## Cu1 Ni1 Ti1(110) (No. 107)
the study of adsorption in HSE06+D4 (starting from r2SCAN's structures) results
adsorption energy of oxygen from HSE06 with the D4 dispersion correction: -1.08 eV
adsorption energy of nitrogen from HSE06 with the D4 dispersion correction: -1.35 eV
nitrogen adsorption energy minus oxygen adsorption energy using HSE06 with the D4 dispersion correction: -0.27 eV

## Fe5Co4Ge (C2/m)
r2SCAN meta-GGA results
average vacancy-set energy: 1.18 eV

## Nd3 Pd5 Sn5(100) (No. 12)
r2SCAN meta-GGA results
adsorption energy of the undissociated H2O molecule with the r²SCAN meta-GGA: -0.86 eV

## Li1 Nb3 O8 (No. 14)
r2SCAN meta-GGA results
theoretical density: 4.99 g/cm3
ΔE vs. competing phases: -14 meV per atom
cohesive energy Ec: 6.50 eV atom⁻¹

## La2 Sn1 Te1 (No. 15)
r2SCAN+rVV10 results
elongation of the Wulff polyhedron: 1
degree of flatness of the equilibrium particle shape: 1
area fraction of the dominant facet family in the Wulff shape: 66 %
⟨γ⟩_Wulff: 0.684 J m⁻²
formation energy ΔEf for a 5 nm crystallite: -1.208 eV atom⁻¹
ECS sphericity: 0.81

## Fe5 Ir7 (No. 65), neutral vacant Fe site (VFe), under iron-rich conditions
r2SCAN meta-GGA results
formation energy: 1.9 eV

## In17 Ru1 Se27 (No. 1)
r2SCAN+rVV10 results
B0: 31 GPa

## Hf1 Mo6 Ta5 (No. 71), dilute solid solution of calcium
r2SCAN meta-GGA results
E_sol(Ca): 3.36 eV
dissolution energy of calcium at saturation: 3.36 eV
Ca-induced volume change per dopant atom: 8.9 Å^3

## Pt2 Te1 (No. 194), interstitial Si (Si_i)
r2SCAN meta-GGA results
binding energy Eb of one inserted Si atom: 0.75 eV
change in cell volume induced by one extra silicon atom: 17.0 Å^3
change in total magnetic moment of the cell on adding one Si atom: 0.00 Bohr magnetons

## CoRuO4 (Cmmm)
r2SCAN meta-GGA results
theoretical density: 6.55 g/cm3
ΔE vs. competing phases: -10 meV per atom
cohesive energy Ec: 4.92 eV atom⁻¹
density of states at the Fermi level: 0.17 per eV per atom

## SrAgGe2 (Pnma)
r2SCAN meta-GGA results
volume per atom: 23 Å3/atom

## K1 Na1 Nb1 O5 Sm1 (No. 129)
r2SCAN meta-GGA results
remark: 4f moments left out
net magnetic moment μ: 0.0 μB per atom

## N4 Na1 Zr3(0001) (No. 166)
r2SCAN meta-GGA results
remark: on (0001), with the saddle 0.41 eV below the gas
energy barrier for dissociating gaseous NH3 on the surface (r²SCAN): 0.00 eV

## Pb1 Pd4 Sb3(11-22) (No. 187)
r2SCAN meta-GGA results
remark: perhaps lowered by a distortion
specific surface energy: 0.8 J m⁻²

## V6Si5 (Ibam), (121) surface
DFT (PBEsol) results
specific surface energy: 2.5 J m⁻²

## Mg2GaSbN4 (Pmn21)
r2SCAN, without spin-orbit coupling, over all directions results
electron effective mass: 0.21 m_e

## tetradymite (Bi14Te13S8), Os substituting for Bi (OsBi)
the study of a defect in HSE06 (with r2SCAN+rVV10's lattice and size correction) results
HSE06 donor ionization energy: 0.50 eV
EA − E_VBM of the defect (HSE06): 0.78 eV
distance of the deepest charge transition level from the closer band edge, calculated with HSE06: 0.33 eV

## Al1 Hf1(210) (No. 62)
r2SCAN meta-GGA results
specific surface energy: 1.8 J m⁻²

## Al1 Se2 Tl1 (No. 140)
r2SCAN meta-GGA results
r2SCAN electronic dielectric constant: 7.42

## Cd5 O6 Zn1 (No. 157), neutral vacant Cd site (VCd)
r2SCAN meta-GGA results
vacancy-induced change in total magnetic moment: 1.32 Bohr magnetons

## Ag16 Ge7 Hg8 Ru1 S32 (No. 1)
r2SCAN meta-GGA results
theoretical density: 5.57 g/cm3
ΔE vs. competing phases: 32 meV per atom
cohesive energy Ec: 3.05 eV atom⁻¹

## Bi1 Sb1 Te3 (No. 160)
HSE06+D3 results
calculated direct gap Eg^dir: 0.42 eV
calculated SOC-corrected band gap: 0.00 eV
theoretical density: 7.55 g/cm3
ΔE vs. competing phases: 4 meV per atom

## Ca26 O54 Sr1 (No. 139)
r2SCAN meta-GGA results
volume per atom: 12 Å3/atom

## Sb1 Zr3 (No. 63)
r2SCAN+rVV10 results
net magnetic moment μ: 0.0 μB per atom